{"compound": "Mg8Ir2In", "space_group": "Cm", "method": "r2SCAN meta-GGA", "unscreened plasma energy of free electrons [eV]": 4.12, "least unscreened plasma energy over polarisations [eV]": 3.78, "lowest plasmon [eV]": 12.56, "plasmonic quality −ε1/ε2 at 633 nm": 0.47, "sunlight absorbed by an opaque piece [%]": 31, "daylight through a 10 nm film [%]": 24}